DFT results

Calculations on hcp Ru (10-12)[1-210] symmetric tilt grain boundary containing Si (one solute atom per 0.69 nm²) with GGA-PBEsol (remark: only its sign in r2SCAN was checked against measurements) yield a Rice-Wang embrittlement energy per solute atom, signed negative for embrittlers and positive for cohesion enhancers, solute at its lowest-energy site on either fracture surface of -0.58 eV.
With RPBE, we obtain for Mg at the coincidence interface of Cu(111) with Ta-terminated WC-type TaN(0001) (one solute atom per 0.66 nm², matched at 4:3 surface cells, rotated by 30°, TaN strained by -0.6% and -0.6%) (remark: the same calculation in r2SCAN missed its lab check; an idealized interface, with no sites tried inside the TaN; the conductor would break within itself first) a Δ(2γ_int) per solute atom in the Rice-Wang model, solute on the Cu fracture surface (negative = embrittling) of -0.28 eV.
With r²SCAN, we obtain for Rh(Ti) Σ11 (113)/[1-10] symmetric tilt grain boundary, fcc Rh host with Ti at the boundary (one solute atom per 0.84 nm²) (remark: only its sign was checked against measurements) a Rice-Wang strengthening energy per solute atom (positive = strengthening, negative = embrittling), solute left at its as-cleaved site of 0.08 eV and a change in work of separation per unit area (solute left in its as-cleaved position) of 0.02 J/m².
With RPBE, we obtain for fcc Cu Σ3(112)[1-10] symmetrical tilt grain boundary with Co solute (one solute atom per 0.63 nm²) (remark: only its sign in r2SCAN was checked against measurements) a Rice-Wang embrittlement energy per solute atom, signed negative for embrittlers and positive for cohesion enhancers, solute at its lowest-energy site on either fracture surface of 0.00 eV.
Calculations on Cl on the Si site at the coincidence interface between B20 CoSi(001) and N-terminated TiN(111) (one solute atom per 1.15 nm², matched at 6:15 surface cells, rotated by 0°, TiN strained by 1.5% and -2.4%) with r²SCAN (remark: this method missed its lab check; an idealized interface, with no sites tried inside the TiN; the host has moments that may be an artifact; the interface was relaxed in a higher electronic state) yield an effect of solute on work of separation, per solute atom, Rice-Wang (positive = cohesion-enhancing, negative = embrittling), CoSi-side fracture surface carrying the solute of -2.83 eV and a change in ideal work of separation per unit area on solute segregation, solute remaining on the CoSi surface of -0.39 J/m².
With GGA-PBEsol, we obtain for phosphorus substituting for aluminum at the Σ7 (321)[-111] symmetric tilt grain boundary in CsCl-type NiAl (one solute atom per 0.92 nm²) (remark: not checked against measurements) a Rice-Wang embrittlement energy per solute atom, signed negative for embrittlers and positive for cohesion enhancers, solute at its lowest-energy site on either fracture surface of -0.59 eV.
Calculations on interstitial N segregated to the RuAl(110)/TiN(111) interface with Ti termination of the TiN (one solute atom per 1.64 nm², matched at 13:21 surface cells, rotated by 11.3°, TiN strained by 1.7% and -1.2%) with RPBE (remark: the same calculation in r2SCAN missed its lab check; an idealized interface, with no sites tried inside the TiN; the conductor would break within itself first) yield an effect of solute on work of separation, per solute atom, Rice-Wang (positive = cohesion-enhancing, negative = embrittling), TiN-side fracture surface carrying the solute of -0.98 eV.
With r²SCAN, we obtain for P on the Sc site at the Σ11 (113)[1-10] symmetric tilt grain boundary in L1_2 Al3Sc (one solute atom per 1.11 nm²) (remark: not checked against measurements) a Rice-Wang embrittlement energy per solute atom, signed negative for embrittlers and positive for cohesion enhancers, solute at its lowest-energy site on either fracture surface of -0.96 eV, a change in work of separation per unit area (solute at its most stable site on either fracture surface) of -0.14 J/m² and a segregation energy at the free surface for the solute in its preferred site on either fracture surface, zero at a substitutional site in bulk Al3Sc (negative = segregates) of -2.50 eV.
With RPBE+D4, we obtain for interstitial N at the coincidence interface of Al-terminated θ-CuAl2(001) with two sheets of graphene (one solute atom per 1.08 nm², matched at 3:20 surface cells, rotated by 15°, graphene strained by 3.5% and -0.4%) (remark: the same calculation in r2SCAN missed its lab check; an idealized interface, with no sites tried inside the graphene) a per-solute change in Griffith work of fracture with the solute retained on the graphene surface (Rice-Wang theory, negative if embrittling) of 5.36 eV.
Calculations on Cl substituting for Al at the metastable form of the coincidence interface of NiAl(110) with N-terminated wurtzite AlN(000-1) (one solute atom per 0.93 nm², matched at 8:11 surface cells, rotated by 12.4°, AlN strained by 3.7% and -2.7%) with GGA-PBEsol (remark: the same calculation in r2SCAN missed its lab check; an idealized interface, with no sites tried inside the AlN; the clean interface may be only metastable; the conductor would break within itself first; the fracture surfaces are metastable) yield an effect of solute on work of separation, per solute atom, Rice-Wang (positive = cohesion-enhancing, negative = embrittling), NiAl-side fracture surface carrying the solute of -2.70 eV.
Calculations on Sn at the symmetric Σ17 [001] tilt grain boundary with (530) boundary plane in bcc Mo (one solute atom per 0.87 nm²) with r²SCAN (remark: only its sign was checked against measurements) yield a Rice-Wang strengthening energy per solute atom (positive = strengthening, negative = embrittling), solute left at its as-cleaved site of -1.46 eV and a change in work of separation per unit area (solute left in its as-cleaved position) of -0.27 J/m².
With r²SCAN, we obtain for fcc Ir Σ3(112)[1-10] symmetrical tilt grain boundary with Al solute (one solute atom per 0.72 nm²) (remark: only its sign was checked against measurements) a Rice-Wang embrittlement energy per solute atom, signed negative for embrittlers and positive for cohesion enhancers, solute at its lowest-energy site on either fracture surface of -0.57 eV and a change in work of separation per unit area (solute at its most stable site on either fracture surface) of -0.13 J/m².
With RPBE, we obtain for substitutional C on the Si site at the Σ3 (112)[1-10] symmetric tilt grain boundary in CoSi2 (fluorite structure) (one solute atom per 1.04 nm²) (remark: not checked against measurements; the fracture surfaces are metastable) a Rice-Wang strengthening energy per solute atom (positive = strengthening, negative = embrittling), solute left at its as-cleaved site of -0.61 eV.
Calculations on Mn at the Ru(0001)/β-Si3N4(0001) coincidence interface (one solute atom per 1.58 nm², matched at 25:3 surface cells, rotated by 30°, Si3N4 strained by 2.6% and 2.6%) with RPBE (remark: the same calculation in r2SCAN missed its lab check; an idealized interface, with no sites tried inside the Si3N4) yield a Δ(2γ_int) per solute atom in the Rice-Wang model, solute on the Ru fracture surface (negative = embrittling) of 0.19 eV.
With r²SCAN, we obtain for Mn at the Cu(111)/Ta2N(0001) coincidence interface (trigonal Ta2N, Ta-terminated) (one solute atom per 0.72 nm², matched at 13:9 surface cells, rotated by 13.9°, Ta2N strained by -1.2% and -1.2%) (remark: this method missed its lab check; an idealized interface, with no sites tried inside the Ta2N; the conductor would break within itself first) a Δ(2γ_int) per solute atom in the Rice-Wang model, solute on the Cu fracture surface (negative = embrittling) of -0.02 eV and a change in ideal work of separation per area, solute remaining on the Cu surface of 0.00 J/m².
With GGA-PBEsol, we obtain for Zn_Cu at the (101)[010] symmetric tilt grain boundary in θ-CuAl2 (one solute atom per 0.92 nm²) (remark: not checked against measurements; a lower structure of the clean boundary exists) a Rice-Wang embrittlement energy per solute atom, signed negative for embrittlers and positive for cohesion enhancers, solute at its lowest-energy site on either fracture surface of -0.45 eV.